First-principles data

With r2SCAN+rVV10, we obtain for the band of the antisymmetric Hf-Cl stretch of Cl bonded to Hf (2 modes per cell) at the reacting site after the step Ge-H* + HfCl4 → Ge-HfCl3* + HCl on Ge(100)-(2×1) with the dangling bond of each dimer atom saturated by H (cell area 1.3 nm²) (remark: the product may have lower forms) an average length of the stretching bonds of 2.304 Å and a Cartesian interatomic force constant along the bond of 16.0 eV/Å². Calculations on ZnEt2 adsorbed on bare GaN(10-10) (adsorbed as the whole molecule, 0.55 per square nanometre) with HSE06-D3//r2SCAN+rVV10 (remark: not checked against measurements; at best metastable, as a reacted form is lower in r2SCAN+rVV10) yield an adsorption energy, negative when adsorption is favourable of -1.75 eV. Calculations on the reaction Si2H6* → 2 SiH3* on Cu(111) with rev-vdW-DF2 (remark: it probably has a faster way to split) yield a d(Si–Si) at the saddle point for the bond being cleaved of 3.61 Å, a TS imaginary mode frequency with a frozen slab (absolute value) of 78 cm^-1, a transition-state net Bader charge of the adsorbate of -0.07 e and an E_ZPE(TS) − E_ZPE(IS) of -0.02 eV. Calculations on tetrakis(dimethylamido)hafnium adsorbed on a full inhibitor layer of benzenethiol (bound by PhSH → C6H5* + S* + ½ H2; 2.0 per nm²), less one molecule per cell, on bare tungsten(110) (in-plane cell area 1.48 nm², pressure of the gas 10 Pa) with transition-state theory on r2SCAN+rVV10 (remark: not checked against measurements; with estimated vibrations) yield a log₁₀ of the equilibrium fractional surface coverage of the undissociated molecule at 250 °C, reactions excluded of -2.3. With transition-state theory on optB88-vdW//r2SCAN+rVV10, we obtain for MoO2Cl2 adsorbed on a full inhibitor layer of acetic acid (bound by AcOH + OH* → C2H3O2* + H2O; 3.4 per nm²), less one molecule per cell, on amorphous SiO2 with 4.1 OH per nm² (1.45 nm² cell, gas at 10 Pa) (remark: not checked against measurements; one patch of a glass that a learned potential made; the slab has a lower form; with estimated vibrations) a log₁₀ of the equilibrium fractional surface coverage of the undissociated molecule at 400 °C, reactions excluded of -7.2. Calculations on gaseous ZnF(acac) (name: (acetylacetonato)fluorozinc) with binary-encounter-Bethe (BEB) theory on Hartree-Fock orbitals with an ωB97M-V threshold (remark: not checked against measurements) yield a total EI cross section (70 eV) of 15.5 Å², a total EI cross section (100 eV) of 16.0 Å², a total EI cross section (200 eV) of 13.9 Å², a total EI cross section (500 eV) of 8.89 Å² and a total EI cross section (1000 eV) of 5.62 Å². Calculations on a vacuum-separated ZrO2 (010) slab containing 6 cation planes and constructed from the non-centrosymmetric orthorhombic structure (space group Pca2_1) (polar axis along c, 2 NH3 adsorbed on each surface per 27 Å² cell) with r2SCAN+rVV10 (remark: not checked against measurements) yield a cation layer 1–2 spacing (surface layer = 1, avg. of both sides) of 2.338 Å, a cation layer 2–3 spacing (surface layer = 1, avg. of both sides) of 2.710 Å and a cation layer 3–4 spacing (surface layer = 1, avg. of both sides) of 2.354 Å. Calculations on an In atom (with a share of the trapped electrons; neighbours O at 2.21, 2.32 and 2.37 Å; H at 2.26 Å; nearest metal Ga at 3.14 Å; 2.02 Å from the defect) at an O vacancy holding one H (charge -1; as H on metal; the missing O was bonded to 1 In and 3 Ga; nearest metals In at 2.0 Å, Ga at 2.1 Å, Ga at 2.2 Å, Ga at 2.4 Å and Ga at 3.2 Å) in a-In-Ga-O (cation ratio In:Ga = 1:2) with LAK on r2SCAN geometries (remark: such values missed their lab check, which had only other elements; a learned potential made the glass; metals trap two of the electrons, and in HSE06 such forms are almost never as stable as charge +1) yield a ¹¹⁵In quadrupolar coupling constant C_Q of -270 MHz and a η (EFG) of 0.39.